Simulation summary

Within HSE12, an AlCaHSi(11$\bar{2}$0) slab (space group P3m1) (10.3 Å thick) is found to have a calculated band gap of 1.11 eV.
Sr2Pt2SiGe5 (space group Amm2) was studied in PBEsol, where its calculated band gap equals 0.00 eV.